{"formula": "Mg4Pd3In", "sg": "P4/mmm", "xc": "DFT-PBEsol", "mean atomic volume [Å^3/atom]": 16.9}
{"formula": "FeIn", "sg": "P6/mmm", "case": "spins parallel", "xc": "TM", "mean atomic volume [Å^3/atom]": 17.7}